Simulation summary

We ran DFT (PBEsol) on Mg2AsCl (R3m, rhombohedral) (remark: doubtful) and found that its elastic constant C44 is 10.13 GPa, its Poisson's ratio (Hill average) is 0.384, its longitudinal speed of sound in a polycrystal is 3.925 km/s, its transverse speed of sound in a polycrystal is 1.701 km/s and its elastic Debye temperature is 193.3 K. When PbCdSSe (P4/mmm, tetragonal) is calculated with MACE-MPA-0 (machine-learned potential), the elastic constant C44 is 18.50 GPa, the Poisson's ratio (Hill average) is 0.288, the longitudinal speed of sound in a polycrystal is 3.433 km/s, the transverse speed of sound in a polycrystal is 1.872 km/s and the elastic Debye temperature is 210.9 K. Experimentally, SiC (P63mc) has a C44 of 168 GPa (6H, 70 to 300 K). We ran non-SCC DFTB (tight binding) on 6H-SiC (P63mc) (started as P63mc) and found that its elastic constant C44 is 167.8 GPa. We ran PET-OMat-S (machine-learned potential) on FePdNi2 (P4/mmm, tetragonal) and found that its elastic constant C44 is 118.1 GPa, its Poisson's ratio (Hill average) is 0.286, its longitudinal speed of sound in a polycrystal is 5.437 km/s, its transverse speed of sound in a polycrystal is 2.978 km/s and its elastic Debye temperature is 428.3 K. We ran SevenNet-l3i5 (machine-learned potential) on TiSiC2 (P63mc) and found that its elastic constant C44 is 41.27 GPa, its Poisson's ratio (Hill average) is 0.348, its longitudinal speed of sound in a polycrystal is 8.298 km/s, its transverse speed of sound in a polycrystal is 4.011 km/s and its elastic Debye temperature is 588.1 K. We ran PET-OMAD-S (machine-learned potential) on PbSi4C5 (P3m1, trigonal) and found that its elastic constant C44 is 100.0 GPa. We ran PET-OMat-S+D3(BJ) (machine-learned potential) on In2Ga3P5 (R3m) and found that its elastic constant C44 is 33.60 GPa, its Poisson's ratio (Hill average) is 0.276, its Vickers hardness (empirical estimate) is 5.798 GPa, its longitudinal speed of sound in a polycrystal is 5.299 km/s, its transverse speed of sound in a polycrystal is 2.947 km/s and its elastic Debye temperature is 347.1 K. We ran PET-MAD-S 1.6 (machine-learned potential) on WP (P-6m2) and found that its elastic constant C44 is 158.6 GPa. We ran PET-MAD-S 1.6 (machine-learned potential) on SbWAs3 (R-3c, rhombohedral) and found that its elastic constant C44 is 41.28 GPa. When YCd2Ge2 (P-3m1, trigonal) is calculated with PET-MAD-S 1.6 (machine-learned potential), the elastic constant C44 is 23.59 GPa, the Poisson's ratio (Hill average) is 0.299, the longitudinal speed of sound in a polycrystal is 4.010 km/s, the transverse speed of sound in a polycrystal is 2.148 km/s and the elastic Debye temperature is 250.4 K. We ran MACE-MPA-0 (machine-learned potential) on In4Al2P3Sb3 (P3m1, trigonal) and found that its elastic constant C44 is 19.23 GPa, its Poisson's ratio (Hill average) is 0.321, its Vickers hardness (empirical estimate) is 3.349 GPa, its longitudinal speed of sound in a polycrystal is 4.264 km/s, its transverse speed of sound in a polycrystal is 2.191 km/s and its elastic Debye temperature is 237.5 K. We ran DFT (r2SCAN) on CsCl-type CaHg (Pm-3m, cubic) and found that its elastic constant C44 is 30.79 GPa, its Poisson's ratio (Hill average) is 0.263, its longitudinal speed of sound in a polycrystal is 3.131 km/s, its transverse speed of sound in a polycrystal is 1.776 km/s and its elastic Debye temperature is 197.1 K.